Calculated properties

compound & space group & case & theory & remark & result \\
\hline
InAg$_{2}$Sr$_{5}$ & Fmmm & neutral In vacancy, 32-atom cell, from the pure elements & r2SCAN meta-GGA & - & energy of formation 1.84 eV \\
MnFe2Pt2Ni5 & P4mm & Ga substituting for Ni (site 5 of 5), 5% Ga & r2SCAN meta-GGA & - & DOS within ~0.4 eV of E$_{F}$ 0.824 states/eV per atom; spin polarization near the Fermi level -53.30 %; net spin magnetic moment per cell 53.05 μ_B; largest atomic spin magnetic moment 3.600 μ_B \\
(010)-oriented HgAg$_{2}$SiSe$_{3}$Te surface & Cm & 16.7 Å film & r²SCAN+SOC & doubtful: it includes the strain energy of another functional's geometry & specific surface energy 0.26 J/m2 \\
AgC$_{4}$N$_{3}$ & Ima2 & Pt substituting for Ag, 1 in 6 & rVV10 & - & energy of substitution 1.13 eV \\
AuCo$_{2}$S$_{4}$ & I4$_{1}$/amd & Cu substituting for Au, 1 in 4 & PBEsol+DMFT & - & largest lasting magnetic moment of any d shell in the paramagnetic regime 0.070 μ_B; maximum instantaneous local moment of a d shell 1.320 μ_B \\
InAg$_{3}$Mg$_{4}$ & P4/mmm & Tl substituting for In, 1 in 4 & DFT-LDA & - & DOS within ~0.4 eV of E$_{F}$ 0.264 states/eV per atom \\
(110)-oriented Co$_{3}$Ir$_{4}$Ru surface & P4/mmm & 3.7 Å film & r²SCAN+rVV10 & - & DOS within ~0.2 eV of E$_{F}$ 0.849 states/eV per atom; spin polarization near the Fermi level 5.16 %; largest atomic spin magnetic moment 2.133 μ_B \\
InAu$_{4}$Ca$_{5}$ & P4/mmm & Pd substituting for Au (site 2 of 2), 1 in 16 & r2SCAN meta-GGA & - & unit-cell parameter a 3.606 angstrom; cell length c 18.70 angstrom; average nearest-neighbor distance at the 8-coordinate dopant site 3.098 angstrom; relative change in mean atomic volume -0.424 % \\
MnCa$_{2}$SbO$_{6}$ & C2/m & Ge substituting for Sb, 1 in 4 & r²SCAN+rVV10 & not the ground state & net spin magnetic moment per cell 15 μ_B; largest atomic spin magnetic moment 3.292 μ_B \\
Sr2MgAu4Ge3 & P-4m2 & neutral Au vacancy (site 3 of 3), 30-atom cell & N12 & - & DOS within ~0.4 eV of E$_{F}$ 0.440 states/eV per atom \\
Co$_{3}$IrSi$_{2}$ & Pmc2$_{1}$ & - & PBEsol+DMFT & - & largest lasting magnetic moment of any d shell in the paramagnetic regime 0.420 μ_B; maximum instantaneous local moment of a d shell 1.444 μ_B \\
Y5AgIn4 & P4/mmm & - & MS-PBEl & doubtful: it includes the strain energy of another functional's geometry & E$_{form}$ -0.56 eV atom⁻¹ \\